Calculated properties

bare Mo(110) vs. a-SiO2 (4.1 OH/nm²), initial uptake of MoO2Br2 after the inhibitor (dimethylamino)trimethylsilane (100 Pa; a layer with a one-molecule gap in each cell wherever it stays), precursor pressure of 10 Pa | transition-state theory on optB88-vdW//r²SCAN+rVV10 (no better than guessing on published processes) (remark: r2SCAN+rVV10 missed its lab check on sticking probabilities; first steps on ideal surfaces, not a film's selectivity; one patch of a glass that a learned potential made; the slab has a lower form; this approach missed its lab check on selectivity; uptake on Mo(110) may be too high) | orders of magnitude by which uptake on Mo(110) is faster than on SiO2 at 250 °C 5.9